Simulation summary

Formula & Symmetry & Method & Heat of formation [eV/atom] \\
\hline
Sr₂TaVO₆ & C2/m & r²SCAN+U & -3.2 \\
Ra(PF6)2 & C2 & r²SCAN+rVV10 & -3.2 \\
Zr2Ni2InSb & I-42d & PBE & -0.6 \\
NbReO₆ & C2/m & r²SCAN & -2.2 \\
ScNbS2 & P63/mmc & r²SCAN & -1.5 \\
ScIn₂Sn₂ & Cmmm & r²SCAN & -0.2 \\
LaFe₃ & P6₃/mmc & PBE & 0.1 \\
NaGd₃N₂F₄ & C2/m & PBE & -2.7 \\